Computed values

Calculations on Hf2TiNiIr2Al3 (Amm2, no. 38) with r²SCAN yield a DOS at the Fermi level of 0.20 per eV per atom.